## a-SiO2 (4.1 OH/nm²), band of the Si-O stretch of O bonded to Hf and Si (mixed with the symmetric Hf-O stretch of O bonded to Hf and Si; the higher in wavenumber of 2 such; one mode per cell) at the reacting site after the step O-H* + O-HfI3* → (O)2HfI2* + HI (earlier: HfI4 binds at O-H and loses I as HI), 1.5 nm² surface cell
rev-vdW-DF2 results
remark: one small patch, and a learned potential made the glass; the product may have lower forms
average bond length for the stretching mode: 1.632 angstrom